DFT results

With r2SCAN, we obtain for a regular Si-Si bond near the interface of SiO2 on Si(001) (model 3) (1.5 Å into the Si from interface 1, at a site bonded to 1 O + 3 Si) (remark: one site in one model; shallow levels aren't counted) a thermodynamically stable charge state across the entire band gap of Si of 0.00 e.